Calculated properties

[PET-OMAD-S+D3(BJ) (machine-learned potential)] AgAlGeS4 (I-4): bulk modulus B_0 = 45 GPa
[DFT-r2SCAN] Ag7Au (C2/m): bulk modulus B_0 = 109 GPa
[MACE-MPA-0 (machine-learned potential)] C4CrMo2W (Imm2), ordered Imm2 structure with 67% unlike-atom pairs: bulk modulus B_0 = 368 GPa
[DFT (LDA)] BaCu2Pt3 (P6/mmm): bulk modulus B_0 = 161 GPa
[MACE-MPA-0 (machine-learned potential)] Sb8Sc3Y5 (R-3m): bulk modulus B_0 = 61 GPa
[PET-OMat-S (machine-learned potential)] Mg2MnWO6 (P21/c): bulk modulus B_0 = 131 GPa
[DFT-r2SCAN] GaPd2Pt (P4/mmm): bulk modulus B_0 = 199 GPa
[PET-MAD-S 1.6 (machine-learned potential)] InPbSb (Cm): bulk modulus B_0 = 37 GPa
[SevenNet-0 (machine-learned potential)] PtY3Zn2 (P-3m1): bulk modulus B_0 = 79 GPa
[DFT-HSE06] MoTa4 (R-3m): bulk modulus B_0 = 218 GPa
[PET-OMat-S (machine-learned potential)] ordered Hf0.5Ti1.5Si0.25Ge0.75 (C2): bulk modulus B_0 = 130 GPa
[DFT-HSE06] CaCu (Pm-3m), lattice parameters set to CaZn values: bulk modulus B_0 = 25 GPa
[PET-MAD-S 1.6 (machine-learned potential)] AgF6KZn2 (P4/mmm): bulk modulus B_0 = 89 GPa
[PET-OMAD-S (machine-learned potential)] AlNb2 (I4/mmm), lattice parameters set to Nb2In values: bulk modulus B_0 = 96 GPa
[MACE-MPA-0 (machine-learned potential)] Sc3PtMn2 (P4/mmm): bulk modulus B_0 = 77 GPa
[DFT-HSE06] Ga5NiSc (P4/mmm): bulk modulus B_0 = 95 GPa
[PET-OMat-S (machine-learned potential)] Hf2Ti4PtSb (Pm): bulk modulus B_0 = 126 GPa
[DFT-r2SCAN] CuMg5Ni2O8 (P4/mmm) (remark: doubtful): bulk modulus B_0 = 183 GPa
[DFT-PBEsol] C2N2Nb3W (P3m1): bulk modulus B_0 = 335 GPa
[MACE-MPA-0 (machine-learned potential)] ordered AlP0.4As0.4Sb0.2 (C2): bulk modulus B_0 = 81 GPa
[PET-OMat-S (machine-learned potential)] AsCa2H (P4/nmm): bulk modulus B_0 = 47 GPa
[MACE-MPA-0 (machine-learned potential)] Cd2GeSe4 (I-42m): bulk modulus B_0 = 25 GPa
[DFT-HSE06] AuBiCuSn2 (P3m1): bulk modulus B_0 = 64 GPa
[MACE-MPA-0 (machine-learned potential)] Ir6TaTi (P-6m2): bulk modulus B_0 = 346 GPa